DFT results

rhodium iron antimonide Rh2FeSb in I4/mmm
functional: PBE
density: 10.52 g/cm³
energy above competing phases: 70 meV/atom
cohesive energy: 4.96 eV/atom
states at Fermi level: 0.58 per eV per atom

barium rhodium oxide Ba3RhO5 in Immm
functional: r2SCAN
centre of the filled O p states: -2.59 eV